Computed values

Na3Sr3Bi2P in P-62m by r2SCAN+rVV10 → nearest neighbours (Na–P) 3.03 Å, nearest neighbours (Sr–P) 3.19 Å, nearest neighbours (Na–Bi) 3.22 Å
palladium diarsenide in Pnnm, #58 by r²SCAN → nearest neighbours (As–As) 2.43 Å, nearest neighbours (Pd–As) 2.49 Å
SrAcNpN4 in I4mm by r²SCAN → nearest neighbours (Np–N) 2.01 Å, nearest neighbours (Ac–N) 2.54 Å, nearest neighbours (Sr–N) 2.59 Å
Ca3Rh2Bi4 in C2/m by r2SCAN+rVV10 → nearest neighbours (Rh–Bi) 2.68 Å, nearest neighbours (Ca–Rh) 2.99 Å, nearest neighbours (Ca–Bi) 3.24 Å